Calculated properties

| compound | space group | system | method | N(E) within ~0.2 eV of E_F [states/eV per atom] |
|---|---|---|---|---|
| hexagonal Nb2Mo3N5 | P-6m2 | fixed W2Mo3N5 cell | TM | 0.368 |
| monoclinic InAl3As3N | Pm | - | PBEsol | 0.104 |